Simulation summary

[r2SCAN+rVV10] Cu (111), bare, reaction [C2H3O2]* + MoCl5 → Cl* + [C2H3O2]MoCl4* at a full inhibitor layer of acetic acid (bound by AcOH → C2H3O2* + ½ H2; 6.7 per nm²), surface cell area 1.48 nm² (remark: an unconfirmed saddle): Bader charge of the reacting Cu atom at the transition state = 0.22 e, Bader charge of the reacting O atom at the transition state = -1.23 e, Bader charge of the reacting Mo atom at the transition state = 2.01 e, Bader charge of the reacting Cl atom at the transition state = -0.48 e